Simulation summary

Task: estimate the RPBE//rev-vdW-DF2 result for adsorbed Mo(PF3) on β-phase Mo2N(001) with a mixed Mo–N termination (remark: the same calculation in rev-vdW-DF2 missed its lab check).
Answer: formation energy (reference phases: Mo(s), HF(g), PH3(g), H2(g)) 0.11 eV

Q: What does HISS + one-dimensional multiphonon theory with HSE06 coupling give for an interstitial Ir atom (Ir_i) in beta-Si3N4 (net magnetization 1 μB (q = 0), 0 μB (q = -1)) (remark: the carrier changes its orbital on the way; from an extrapolated curve; other routes probably dominate; such values missed their lab check badly, and real capture can be far faster)?
A: The hole capture cross section by direct multiphonon emission at room temperature for the defect in charge state -1 is 1.9e-24 cm².

Task: estimate the harmonic transition-state theory on RPBE//rev-vdW-DF2 result for the reaction Si(CH3)(OC(CF3)(CHC(CF3)(O)))* → hfac* + SiCH3* on Cu(111) (hfac: hexafluoroacetylacetonate).
Answer: log10 of the forward rate coefficient in s⁻¹ at 200 °C 13.0, log10 of the forward rate coefficient in s⁻¹ at 300 °C 13.1, log10 of the forward rate coefficient in s⁻¹ at 400 °C 13.1 and common logarithm of the rate constant of the back reaction in s⁻¹ per site, at 300 °C and unit coverages 9.8

Task: estimate the DFT-r2SCAN result for an O atom (bonded to 1 In, 2 Ga and 1 Zn; 3.43 Å from the defect) at an O vacancy holding two H (charge 0; as two H on metals; the missing O was bonded to 3 Zn; nearest metals Zn at 1.6 Å, Zn at 2.1 Å, Zn at 2.3 Å, Zn at 3.1 Å and In at 3.7 Å) in a-InGaZnO4 model prepared by cooling at 270 K/ps (remark: not checked against measurements; a learned potential made the glass; with the core hole its sign may differ).
Answer: ΔEB(O 1s, initial state) with respect to the pristine-film O average 0.19 eV and O 1s BE shift (initial state only, same atom, defective minus pristine) -0.08 eV

Q: What does RPBE give for an isolated Ru adatom on W(110) with 25% Ir in the top layer (remark: the same calculation in r2SCAN+rVV10 missed its lab check on metal adatoms; the added element's arrangement is assumed)?
A: The adatom binding energy relative to the free atom (negative = bound) is -5.984 eV.

Q: What does rev-vdW-DF2 give for CH3C(CH2)NCCH2(ads) → CH3C(CH)NCCH2(ads) + H(ads) on Si-terminated CoSi2(111)?
A: The TS C···H distance (bond cleavage) is 1.68 Å, the modulus of the imaginary harmonic frequency of the transition structure on a rigid slab is 611 1/cm, the q_ads(TS), net Bader charge is -2.10 e and the E_ZPE(TS) − E_ZPE(IS) is -0.16 eV.

Task: estimate the RPBE on r2SCAN+rVV10 geometries result for lone Y atom on a substrate-free pristine 1T-PtSe2 single layer (remark: the same calculation in r2SCAN+rVV10 missed its lab check).
Answer: E_ads at the most favorable site, referenced to the isolated atom, positive for binding 5.26 eV

Task: estimate the LAK result for ZrPtGa in P-62c (r2SCAN structure).
Answer: average Fermi velocity 2.69 ×10⁵ m/s

Q: What does r2SCAN+rVV10 give for the band of the antisymmetric deformation of CH3 bonded to C (2 modes per cell) at the reacting site after the step O-H* + ZnEt2 → O-ZnEt* + C2H6 on hydroxylated monoclinic HfO2(-111), with 2.3 terminal OH and 2.3 bridging OH per nm² (1.3 nm² cell) (remark: such values missed their lab check in r2SCAN+rVV10; the product may have lower forms)?
A: The lowest harmonic normal-mode frequency within the band is 1486 1/cm and the position of the band's highest-lying mode in the harmonic approximation is 1508 1/cm.

Q: What does r2SCAN-D4//ωB97X-D3(BJ) give for the addition reaction MoO2F2 + H2O → MoO(OH)2F2 in the gas phase (remark: not checked against measurements)?
A: The enthalpy barrier at 298 K with respect to the free reactants on the singlet potential energy surface is 37.8 kJ/mol.

Task: estimate the r2SCAN-D4//PBE0-D3(BJ) result for the gas-phase reaction NHCHCHNH → NHCHCN + H2 (remark: the same calculation in ωB97M-V missed its lab check on main-group barriers).
Answer: enthalpy barrier at 298 K for one step 378.3 kJ/mol

Task: estimate the ωB97X-D3(BJ) result for gaseous SeMe(NCO)⁻ (doublet, anion of: (isocyanato)(methyl)selenium).
Answer: Se–C distance (center to ligand) 1.939 Å, R_Se–N 2.607 Å and carbon–selenium–nitrogen angle 80 deg

Q: What does r2SCAN with half a core hole give for the O atom (of those within 4 Å) whose 1s level changes most at an O vacancy (charge +2) in a-InGaZnO (In:Ga:Zn = 4:1:1) (remark: such values missed their lab check; a learned potential made the glass; some sites include a lasting rearrangement of the glass)?
A: The O K-edge XAS leading-edge position at a cross section of 0.25 Mb, averaged across 16 absorbing sites, with 1 eV broadening and energies calibrated to the measured ZnO peak is 531.28 eV, the O K-edge XAS leading-edge position at a cross section of 0.25 Mb, minimum over 16 absorbing sites, with 1 eV broadening and energies calibrated to the measured ZnO peak is 530.20 eV, the highest site-resolved O K-edge NEXAFS onset (16 sites, threshold of 0.25 Mb, spectra broadened by 1 eV and calibrated to the experimental peak of ZnO) is 532.22 eV, the 1σ(E_onset) for O K-edge absorption over 16 sites is 0.55 eV, the average O K-edge XAS onset for the 3 atoms with 2 In and 1 Ga nearest neighbors (σ_abs = 0.25 Mb, 1 eV broadening, calibrated against the measured peak of ZnO) is 531.69 eV and the O K-edge onset for O bonded to 2 In + 1 Ga + 1 Zn (σ = 0.25 Mb, 1 eV broadening, calibrated to expt. ZnO peak, avg. of 3 sites) is 531.34 eV.

Q: What does ωB97M-V//ωB97X-D3(BJ) give for the TaO + H⁺ + 2e⁻ channel in the electron ionization of gas-phase Ta(O)H (remark: not checked against measurements; a ground state's spin is unsure)?
A: The thermochemical onset at 0 K is 15.90 eV.

Q: What does scalar-relativistic r2SCAN give for the Mg–Lu pair (neutral atoms, isolated) (lowest electronic state found, relative to the separated-atom limit) (remark: not checked against measurements)?
A: The interaction energy at a separation of 1.2 Å is 48.02 eV, the interaction energy at a separation of 1.3 Å is 32.91 eV, the interaction energy at a separation of 1.4 Å is 22.84 eV, the interaction energy at a separation of 1.5 Å is 16.10 eV, the interaction energy at a separation of 1.6 Å is 11.58 eV and the interaction energy at a separation of 1.8 Å is 6.269 eV.

Task: estimate the r2SCAN+rVV10 result for a full inhibitor layer of acetic acid (bound by AcOH + OH* → C2H3O2* + H2O) on amorphous Al2O3 surface with an OH density of 7.2 nm⁻² (in-plane cell area 1.11 nm², areal density of 5.4 molecules/nm²) (remark: one patch of a glass that a learned potential made; the full layer is unfavourable at 200 °C and 100 Pa; the slab has a lower form).
Answer: slab highest occupied molecular orbital (HOMO) energy, E − E_vac -5.97 eV and lowest unoccupied level of the slab relative to vacuum -1.39 eV